α-cristobalite SiO₂(101) surface with 4.9 single silanol groups/nm², reaction O-H* + TiF4 → O-TiF3* + HF (first ligand exchange), 1.63 nm² cell; transition-state theory on r²SCAN+rVV10 (remark: this method missed its lab check on barriers; the products lie above the transition state); log10(k/s⁻¹) from the adsorbed state at 400 °C 6.7
Cl-terminated Si(110), reaction GeCl2(g) + Cl* → GeCl3* (insertion in a surface bond) at a surface Si atom, 1.25 nm² cell; transition-state theory on HSE06-D3(BJ)//r²SCAN+rVV10 (remark: not checked against measurements; includes the strain of a crowded layer); log10(k/s⁻¹) from the adsorbed state at 800 °C 2.1; log10(k/s⁻¹) from the adsorbed state at 1000 °C 3.6